Calculated properties

compound, space group, method, hole effective mass m_h* harmonically averaged over directions [m0]
orthorhombic ordered Na₀.₂₅Li₀.₇₅CuO, "Imm2, orthorhombic", PBEsol+U, 2.856